First-principles data

When cobalt trifluoride [R3̄c, no. 167] is calculated with rev-vdW-DF2 (remark: open d shells are described poorly without a U), the highest phonon frequency, without LO-TO splitting is 571 cm-1, the zero-point energy is 0.066 eV/atom and the vibrational entropy at 298 K per mole of formula units is 69.8 J/(mol K). When C40 VSi2 [P6222] is calculated with rev-vdW-DF2, the highest phonon frequency, without LO-TO splitting is 446 cm-1, the zero-point energy is 0.055 eV/atom and the vibrational entropy at 298 K per mole of formula units is 57.8 J/(mol K). When B₁₃C₂ [R3̄m, no. 166] is calculated with rev-vdW-DF2, the highest phonon frequency, without LO-TO splitting is 1536 cm-1, the zero-point energy is 0.127 eV/atom and the vibrational entropy at 298 K per mole of formula units is 93.3 J/(mol K). When dinickel boride [I4/mcm, no. 140] is calculated with rev-vdW-DF2, the highest phonon frequency, without LO-TO splitting is 540 cm-1, the zero-point energy is 0.054 eV/atom and the vibrational entropy at 298 K per mole of formula units is 64.9 J/(mol K).